When one impact of a neutral 50 eV Ne atom on bare Si(100), with buckled dimers (p(2×2)) (incident along the normal, aimed at a point 0.1 Å from the highest Si atom, on a line that passes 0.10 Å from Si at the top and 1.82 Å from Si 1.4 Å below the top, slab at 0 K) is calculated with r2SCAN molecular dynamics (remark: the pseudopotentials make the closest collision's repulsion too low; one trajectory, not a mean), the r_min(projectile–Si) over the trajectory is 0.98 Å and the highest recoil energy among the slab's silicon atoms is 43.48 eV.